{"compound": "LaAu4Zn2", "space_group": "I4/mmm", "method": "r2SCAN", "permittivity at 633 nm (ε1)": -7.3, "permittivity at 633 nm (ε2)": 21}
{"compound": "Ir4ZnAl3", "space_group": "Pmmm", "method": "r2SCAN", "permittivity at 633 nm (ε1)": 2.3, "permittivity at 633 nm (ε2)": 15}
{"compound": "W2CrAl", "space_group": "Immm", "method": "r2SCAN", "permittivity at 633 nm (ε1)": 15, "permittivity at 633 nm (ε2)": 31}
{"compound": "Pd3Au2Al2", "space_group": "C2/m", "method": "r2SCAN", "permittivity at 633 nm (ε1)": -7.9, "permittivity at 633 nm (ε2)": 13}
{"compound": "BaAgBi3", "space_group": "Pmn21", "method": "r2SCAN+rVV10", "permittivity at 633 nm (ε1)": -3.0, "permittivity at 633 nm (ε2)": 18}
{"compound": "BiSbP", "space_group": "P-1", "method": "r2SCAN+rVV10", "permittivity at 633 nm (ε1)": 6.8, "permittivity at 633 nm (ε2)": 28}
{"compound": "La4Cu3O4S4", "space_group": "I-42m", "method": "r2SCAN", "permittivity at 633 nm (ε1)": 5.0, "permittivity at 633 nm (ε2)": 1.3}
{"compound": "VW4Si10", "space_group": "I4/mmm", "method": "r2SCAN", "permittivity at 633 nm (ε1)": 23, "permittivity at 633 nm (ε2)": 8.9}
{"compound": "CaRhGaGe2", "space_group": "I-4m2", "method": "r2SCAN", "permittivity at 633 nm (ε1)": 1.7, "permittivity at 633 nm (ε2)": 17}
{"compound": "Ir3Ge7", "space_group": "Im-3m", "method": "r2SCAN", "permittivity at 633 nm (ε1)": 15, "permittivity at 633 nm (ε2)": 19}
{"compound": "Ni5RuAl6", "space_group": "Cmmm", "method": "r2SCAN", "permittivity at 633 nm (ε1)": -1.1, "permittivity at 633 nm (ε2)": 10}
{"compound": "Ca2InSi", "space_group": "Amm2", "method": "r2SCAN", "permittivity at 633 nm (ε1)": 5.2, "permittivity at 633 nm (ε2)": 22}